sodium pyrosulphate in P-1, no. 2, neutral O monovacancy (site 7 of 7), 44 atoms per supercell, pure elements as reference; r²SCAN+D3(BJ); defect formation energy: 2.55 eV
Mn3FeSe4F4 in P3m1, no. 156; rev-vdW-DF2; energy of formation: -1.12 eV/atom
Ga2Al2NP3 in R3m, no. 160, (11-20) slab, 3.7 Å thick film; r2SCAN meta-GGA; ionization energy: 6.03 eV
HfNbAg in P4/nmm, no. 129, (100) slab, 6.8 Å thick film; r2SCAN meta-GGA; surface energy: 2.11 J/m2
Ag2CdSnTe3Se in Cm, no. 8; PET-OMat-S+D3(BJ) (machine-learned potential); shear modulus (Hill average): 10.87 GPa; Young's modulus (Hill average): 29.95 GPa; highest zone-centre vibration of the computed cell: 205.3 cm⁻¹; Poisson's ratio (Hill average): 0.378; longitudinal speed of sound in a polycrystal: 3.054 km/s; transverse speed of sound in a polycrystal: 1.352 km/s
MnTiF6 in Fm-3m, (001) surface, 11.9 Å film; PBEsol+DMFT; largest lasting moment of a d shell in the paramagnet: 4.909 μB; largest instantaneous moment of a d shell: 4.918 μB
Ti4SiC2Sb in P-6m2, no. 187, neutral Sb antisite on the Ti site (site 1 of 2), 32 atoms per supercell, pure elements as reference; GGA-PBEsol; defect formation energy: 5.14 eV
CaMgAsO4F in C2/c, Sb substituting for As, 1 in 4; revPBE0; calculated widest gap near the Fermi level: 6.493 eV; calculated gap between filled and empty levels: 6.493 eV